Formula; Symmetry; Case; Method; Remark; Result
CH3CH2CH2CH3 adsorbed on Al/Ir-terminated IrAl(110); -; -; detailed balance with unit sticking on optB88-vdW//rev-vdW-DF2; the same calculation in rev-vdW-DF2 missed its lab check on binding energies; "lg(k_des/s⁻¹) at T = 200 °C 10.6; lg(k_des/s⁻¹) at T = 300 °C 11.4; lg(k_des/s⁻¹) at T = 400 °C 12.0"
adsorbate-free amorphous HfO2; -; reaction SiMe3(NMe2) → SiMe3* + NMe2* (SiMe3(NMe2) = (dimethylamino)trimethylsilane), lateral cell area: 1.19 nm²; rev-vdW-DF2//r2SCAN+rVV10; "r2SCAN+rVV10 missed its lab check on barriers; a lower path may exist; one patch of a glass that a learned potential made"; "activation barrier relative to the adsorbed state 0.89 eV; transition-state level, with the zero of energy at the separated reactants -0.65 eV"
bare Cu(111); -; "reaction Ru(EtCp)2 → Ru(EtCp)* + EtCp* (Ru(EtCp)2 = bis(ethylcyclopentadienyl)ruthenium) at a full inhibitor layer of butylphosphonic acid (bound by BuPO3H2 → PC4H10O3* + ½ H2; 5.4 per nm²), less one molecule per cell,, 1.48 nm² cell, gas at 10 Pa"; transition-state theory on r2SCAN+rVV10; "not checked against measurements; a surface atom is drawn up, over an unknown barrier; from a constrained structure, not a true saddle; the final products' energy is unknown; the inhibitors move aside, over an unknown barrier; the reference layer relaxed to a lower form; with estimated vibrations"; "log10(r_net / s⁻¹) per site at 150 °C, competing reactions neglected -44.4; log10(r_net / s⁻¹) per site at 250 °C, competing reactions neglected -36.0; log10(r_net / s⁻¹) per site at 350 °C, competing reactions neglected -30.3"
Sn5Rh6B2; P-62m; at the r2SCAN equilibrium geometry; LAK; -; ⟨vF⟩ 5.89 ×10⁵ m/s